Simulation summary

formula; space group; method; remark; result
CsYS₂; R-3m, no. 166; HSE06+BSE; -; "E_B of the lowest-lying direct exciton 0.418 eV; lowest dipole-allowed exciton energy 3.211 eV; refractive index at λ = 589 nm from the Bethe–Salpeter equation 2.404"
Y₆AlCr₂N₃; C2/m, no. 12; PET-OMat-S (machine-learned potential); not the ground state; formation energy per atom -0.6 eV per atom
Ta₂GeC; R3m, no. 160; PET-OMat-S (machine-learned potential); -; lowest zone-center optical phonon frequency (negative if imaginary) 127.2 1/cm
ZrCu2Ga; Fm-3m; PET-OMat-S (machine-learned potential); -; "aggregate compressional wave velocity V_P 4.596 km s⁻¹; transverse sound velocity v_t of the polycrystalline aggregate 2.034 km s⁻¹; θ_D from the mean sound velocity 276.5 K"